We ran r2SCAN meta-GGA on La3Ge5 (Cmcm) and found that its bare intraband plasma frequency ħω_p is 2.80 eV, its minimum unscreened ħω_p over polarizations is 2.49 eV, its lowest plasmon excitation energy is 13.89 eV, its solar-weighted absorptance of an optically thick sample is 46 %, its visible transmittance T_vis at a film thickness of 10 nm is 23 % and its width of the hyperbolic region is 0.00 eV.
When ZrPt₂Cu₂ (C2/m) is calculated with r2SCAN meta-GGA, the bare intraband plasma frequency ħω_p is 4.88 eV, the minimum unscreened ħω_p over polarizations is 3.99 eV, the lowest plasmon excitation energy is 21.66 eV, the solar-weighted absorptance of an optically thick sample is 44 %, the visible transmittance T_vis at a film thickness of 10 nm is 20 % and the width of the hyperbolic region is 0.00 eV.
We ran r2SCAN meta-GGA on ZrNbAg (P4/nmm) and found that its bare intraband plasma frequency ħω_p is 4.78 eV, its minimum unscreened ħω_p over polarizations is 3.90 eV, its lowest plasmon excitation energy is 11.02 eV, its solar-weighted absorptance of an optically thick sample is 40 %, its visible transmittance T_vis at a film thickness of 10 nm is 17 % and its width of the hyperbolic region is 0.00 eV.
We ran r2SCAN meta-GGA on Sc₅Se₂ (C2/c) and found that its bare intraband plasma frequency ħω_p is 1.59 eV, its minimum unscreened ħω_p over polarizations is 1.36 eV, its lowest plasmon excitation energy is 16.16 eV, its −Re(ε)/Im(ε) at a wavelength of 633 nm is 0.04, its solar-weighted absorptance of an optically thick sample is 50 % and its visible transmittance T_vis at a film thickness of 10 nm is 39 %.
When PtAg5 (Cm) is calculated with r2SCAN meta-GGA, the bare intraband plasma frequency ħω_p is 7.00 eV, the minimum unscreened ħω_p over polarizations is 6.63 eV, the −Re(ε)/Im(ε) at a wavelength of 633 nm is 0.81, the solar-weighted absorptance of an optically thick sample is 28 %, the visible transmittance T_vis at a film thickness of 10 nm is 34 % and the width of the hyperbolic region is 0.00 eV.
When Ba₂Au₄Zn₃In (P4̄m2) is calculated with r2SCAN meta-GGA, the bare intraband plasma frequency ħω_p is 4.16 eV, the minimum unscreened ħω_p over polarizations is 3.24 eV, the lowest plasmon excitation energy is 7.89 eV, the −Re(ε)/Im(ε) at a wavelength of 633 nm is 0.53, the solar-weighted absorptance of an optically thick sample is 32 % and the visible transmittance T_vis at a film thickness of 10 nm is 27 %.
We ran r2SCAN meta-GGA on ScIr₆Ga₅ (Cmmm) and found that its bare intraband plasma frequency ħω_p is 3.69 eV, its minimum unscreened ħω_p over polarizations is 3.45 eV, its lowest plasmon excitation energy is 19.56 eV, its solar-weighted absorptance of an optically thick sample is 50 %, its visible transmittance T_vis at a film thickness of 10 nm is 29 % and its width of the hyperbolic region is 0.00 eV.
We ran r2SCAN meta-GGA on Ca₅Au₃ (P6₃/mcm) and found that its bare intraband plasma frequency ħω_p is 3.20 eV, its minimum unscreened ħω_p over polarizations is 3.02 eV, its lowest plasmon excitation energy is 3.59 eV, its transparency window width above the plasmon energy is 0.00 eV, its −Re(ε)/Im(ε) at a wavelength of 633 nm is 1.3 and its solar-weighted absorptance of an optically thick sample is 29 %.